The reaction SiH3(NiPr2) → SiH2(NiPr2)* + H* (SiH3(NiPr2) = (diisopropylamino)silane) at a full inhibitor layer of aniline (bound by aniline → C6H6N* + ½ H2; 2.6 per nm²) on bare Mo(110) surface (cell footprint 1.54 nm²) was studied in r2SCAN+rVV10, where its Bader charge of the reacting Mo atom at the transition state equals 0.19 e, its Bader charge of the reacting Si atom at the transition state equals 2.12 e and its Bader charge of the reacting H atom at the transition state equals -0.37 e.